Computed values

Formula & Symmetry & Case & Functional & Remark & Defect formation energy [eV] \\
\hline
TiNiSi$_2$ & P4/mmm, No. 123 & neutral vacant titanium site, relative to the pure elements, supercell of 32 atoms & PET-OMat-S (machine-learned potential) & - & 1.46 \\
chalcopyrite silver gallium disulfide & - & neutral vacant gallium site, relative to the pure elements, supercell of 32 atoms & DFT-PBE & doubtful: it includes the strain energy of another functional's geometry & 3.94 \\
YIn$_2$AlO$_6$ & R3, No. 146 & neutral indium-on-yttrium antisite, relative to the pure elements, supercell of 40 atoms & DFT-PBEsol & - & 4.88 \\
ordered Si$_{0.5}$Sn$_{0.5}$ & P1, No. 1 & neutral vacant tin site (site 4 of 4), silicon-rich, 32 atoms/cell & PET-MAD-S 1.6 (machine-learned potential) & - & 1.37 \\
Ga$_6$P$_5$As & Pmm2, No. 25 & neutral arsenic-on-phosphorus antisite (site 2 of 3), relative to the pure elements, supercell of 24 atoms & DFT-PBE & - & 0.21 \\
GaAl$_3$As$_3$Bi & R3m, No. 160 & neutral vacant aluminum site (next to 1 As and 3 Bi), relative to the pure elements, supercell of 32 atoms & optB88-vdW & doubtful: it includes the strain energy of another functional's geometry & 0.51 \\
HfTiO4 & P21 & neutral O vacancy (site 4 of 4), 24-atom cell, from the pure elements & r2SCAN+rVV10 & doubtful: it includes the strain energy of another functional's geometry & 5.69 \\
Nb3MoCN2 & I4mm & neutral N on the C site (N_C), 35 atoms per supercell, pure elements as reference & PET-MAD-S 1.6 (machine-learned potential) & - & -1.26 \\